First-principles data

Formula, Symmetry, System, Functional, Remark, Result
scheelite-type LaAsO4, -, "Ge(As) center, substituted fraction x = 1/4", HSE06, -, substitution energy 2.00 eV
hexagonal Cs2AgAuTe2, #187, "(11-20) face, thickness t = 9.5 Å", TASK, -, electron affinity 1.10 eV
HfZrTi2Te8, C2/m, -, HSE06+D3(BJ), doubtful, density of states within about 0.4 eV of the Fermi level 0.227 states/eV per atom
monoclinic Sb4STe5, #8, "two-dimensional (2D) nanosheet, 1-layer", SevenNet-0+D3(BJ) (machine-learned potential), -, energy of formation -0.08 eV per atom